Simulation summary

4H-SiC, substitutional B impurity at the C site next to a substitutional P impurity at the C site, 4H polytype, charge 0, on the C site with 4 Si at 1.89 Å and the C site with 4 Si at 1.88 to 1.90 Å, atom: B with 4 Si at 1.89 to 1.91 Å, part of the defect by DFT (r2SCAN) -> Bader charge of B (ground state) -2.61 e
RuO2 [P42/mnm, no. 136], B bound to the Ru vacancy, B at a site neighboring 3 O by DFT (r2SCAN) (remark: run without spin, though r2SCAN would give the crystal moments) -> Bader charge of B 2.38 e, Bader volume of B 1.6 Å³